alpha-PbO2-type GeO₂ (Pbcn, orthorhombic), Na_Ge defect, 1 out of 16 | DFT (PBEsol) | substitution energy: 7.00 eV
Zr₁₁Y (P6/mmm, hexagonal), Dy_Y defect, 1 out of 4 | r2SCAN meta-GGA | density of states within about 0.4 eV of the Fermi level: 1.208 states/eV per atom | spin polarisation near the Fermi level: -3.43 % | net spin moment of the cell: 5.11 μB | largest spin moment on one atom: 5.049 μB
Al₃NiRhIr (P3m1, trigonal), neutral v_Rh defect, 36-atom supercell, elemental reference states | HSE06 hybrid DFT (remark: doubtful: it includes the strain energy of another functional's geometry) | formation energy: 1.70 eV
Ga₃In₄Te₆Se (P1̄, triclinic), neutral Seᵢ defect, 28-site supercell | DFT-LDA | density of states within about 0.4 eV of the Fermi level: 0.423 states/eV per atom
Ir₂Ca₂GeSi (P4mm, tetragonal), neutral v_Ir defect, 24-site supercell | r2SCAN+SOC | density of states within about 0.4 eV of the Fermi level: 0.475 states/eV per atom
OsScGe (P6̄2m, hexagonal) | mBEEF (remark: doubtful: it includes the strain energy of another functional's geometry) | formation energy: -0.66 eV per atom
Ga₂Ta₅C₃ (R3̄m, rhombohedral), Cl_C defect (site 2 of 2), x_Cl = 16.7% | DFT (PBEsol) | density of states within about 0.4 eV of the Fermi level: 0.366 states/eV per atom
NiV2F12 (P-1), neutral Ni-on-V antisite, 45-atom cell | r2SCAN+rVV10 | mean outward shift of the defect site's first shell of neighbours: 0.001 Å | largest shift of a host atom: 0.125 Å
W₂V (001) surface (I4/mmm, tetragonal), 9.2 Å thick | HSE06 hybrid DFT | work function: 4.37 eV
MnRh3Ga2 (P-3m1), neutral Mn-on-Rh antisite (next to 6 Ga and 2 Mn), 36-atom cell, from the pure elements | optB88-vdW (remark: doubtful: it includes the strain energy of another functional's geometry) | formation energy: 1.35 eV
Fe₂NbBa₃O₉ (P3̄m1, trigonal), neutral v_Fe defect, 30-atom supercell, elemental reference states | r2SCAN meta-GGA (remark: doubtful) | formation energy: 5.17 eV
GaIn₇P₈ (Fmm2, orthorhombic), neutral v_P defect (site 4 of 4), 32-atom supercell, elemental reference states | SevenNet-l3i5+D3(BJ) (machine-learned potential) | formation energy: 1.98 eV
epsilon-TiO, Ce_Ti defect (6-fold site), x_Ce = 16.7% | WC (remark: doubtful: the average over energy may be far from the value at the Fermi level itself, and can even change the other way) | density of states within about 0.4 eV of the Fermi level: 0.820 states/eV per atom
La5Ag2Sb (I4/mcm), neutral Ag vacancy, 32-atom cell | DFT (PBEsol) | density of states within about 0.4 eV of the Fermi level: 1.324 states/eV per atom
Cd₂Na₂Rb₂Te₃Se (Pm, monoclinic) | SevenNet-0 (machine-learned potential) | formation energy: -0.88 eV per atom
Se (P2₁2₁2₁, orthorhombic), neutral v_Se defect (site 4 of 4), 32-atom supercell, elemental reference states | DFT (PBEsol) (remark: doubtful: it includes the strain energy of another functional's geometry) | formation energy: 0.16 eV
HfTiCu (P4/nmm), (110) surface, 4.3 Å film | DFT (PBEsol) | surface energy: 2.06 J/m²
NiWTi₂ (110) surface (P4/mmm, tetragonal), 10.9 Å thick | HSE06 hybrid DFT | computed band gap: 0.00 eV
Cu₃Ag₂F₈ (110) surface (C2/m, monoclinic), 15.3 Å thick | HSE06 hybrid DFT | largest spin moment on one atom: 0.838 μB
Ga₂Zn₇Sc₃ (100) surface (C2/m, monoclinic), 12.7 Å thick | HSE06 hybrid DFT (remark: doubtful: it includes the strain energy of another functional's geometry) | surface energy: 1.08 J/m²
TaFeRa₂O₆ (Fm3̄m, cubic), N_O defect, 1 out of 24 | DFT (PBEsol) (remark: not the ground state) | net spin moment of the cell: 19 μB | largest spin moment on one atom: 3.906 μB
Mn₃Y₃S₈ (R3̄m, rhombohedral), neutral v_Mn defect (4-fold site), 28-site supercell | r2SCAN meta-GGA (remark: not the ground state) | density of states within about 0.4 eV of the Fermi level: 0.192 states/eV per atom | spin polarisation near the Fermi level: 93.12 % | net spin moment of the cell: 21 μB | largest spin moment on one atom: 4.285 μB
BiIn (010) surface (Pmmn, orthorhombic), 14.1 Å thick | HISS+SOC | work function: 3.95 eV
In₂Se (001) surface (Cmcm, orthorhombic), 6.0 Å thick | DFT (PBEsol) | density of states within about 0.2 eV of the Fermi level: 0.306 states/eV per atom
Cu₂NiIr (110) surface (P4mm, tetragonal), 7.4 Å thick | DFT-LDA (remark: doubtful: it includes the strain energy of another functional's geometry) | surface energy: 2.98 J/m²
Al₃PdRh₂Zr₃ (P6̄2m, hexagonal) | HSE06 hybrid DFT (remark: doubtful: it includes the strain energy of another functional's geometry) | formation energy: -1.00 eV per atom
Al₂Au₄YMg (R3̄m, rhombohedral) | r2SCAN meta-GGA | lattice constant a: 4.457 Å | lattice constant c: 25.72 Å
Rh₃Nb (111) surface (Pm3̄m, cubic), 11.1 Å thick | r2SCAN meta-GGA | computed band gap: 0.00 eV
OsOCl₂ (Immm, orthorhombic) | r2SCAN+D3(BJ) | density of states within about 0.4 eV of the Fermi level: 0.196 states/eV per atom
Al₂Co₃Mo (110) surface (P4/mmm, tetragonal), 9.7 Å thick | r2SCAN-L | work function: 4.64 eV
MnCr₂V (100) surface (I4/mmm, tetragonal), 6.0 Å thick | DFT (PBEsol) (remark: doubtful) | surface energy: 3.47 J/m²
NaH2I (P21/m), sheet, 3 layers | DFT-LDA | ionization energy: 6.14 eV